{"compound": "H-covered Si(001)-(2×1) with rebonded SB step edges, apart from the reacting sites", "system": "reaction SiH3CH3(g) → SiH2CH3* + H* (dissociative adsorption) at two neighbouring rebonded atoms at a step's foot (bare Ge and bare Ge), A = 4.73 nm² per surface cell", "method": "transition-state theory on HSE06-D3(BJ)//r²SCAN+rVV10", "remark": "r2SCAN+rVV10 missed its lab check on barriers", "log10 of the rate constant in s⁻¹ from the adsorbed state at 800 °C": 11.2, "log10 of the rate constant in s⁻¹ from the adsorbed state at 1000 °C": 11.4}
{"compound": "Si(001)-(2×1) with no spectator adsorbates around the reaction site", "system": "reaction C2H5* → H* + C2H4(g) (β-hydride elimination; the group's β H atom goes to a surface Si atom that is two bonds from its site) at the two atoms of one dimer (Si-C2H5 and Si-H), A = 2.36 nm² per surface cell", "method": "transition-state theory on rev-vdW-DF2//r²SCAN+rVV10", "remark": "not checked against measurements; a state with two lone dangling bonds may have a lower, spin-polarized form", "log10 k (k in s⁻¹) at 400 °C": 1.1, "log10 k (k in s⁻¹) at 600 °C": 3.9, "log10 k (k in s⁻¹) at 800 °C": 5.6, "log10 k (k in s⁻¹) at 1000 °C": 6.9}
{"compound": "SiO2(101) surface (α-cristobalite) bearing 4.9 OH/nm² as single silanols", "system": "reaction O-Si(nPr)Cl2* + H2O + H2O → O-Si(nPr)Cl(OH)* + HCl + H2O (co-reactant's ligand exchange; following O-H* + Si(nPr)Cl3 → O-Si(nPr)Cl2* + HCl; the grafted Si is bonded to one O of the surface), A = 1.63 nm² per surface cell", "method": "transition-state theory on r²SCAN+rVV10", "remark": "this method missed its lab check on barriers; a higher saddle may lie on the way; a lower path may exist", "log10 of the rate constant in s⁻¹ from the adsorbed state at 100 °C": 1.2, "log10 of the rate constant in s⁻¹ from the adsorbed state at 200 °C": 3.9, "log10 of the rate constant in s⁻¹ from the adsorbed state at 300 °C": 5.6, "log10 of the rate constant in s⁻¹ from the adsorbed state at 400 °C": 6.8}